W3MoV4 (Fmmm) / r²SCAN / mean separation ⟨d⟩ between tungsten and its 8 closest neighbors: 2.665 Å
Ti3VW2Rh3Ga3 (Imm2) / r²SCAN (remark: not the ground state) / mean separation ⟨d⟩ between tungsten and its 8 closest neighbors: 2.672 Å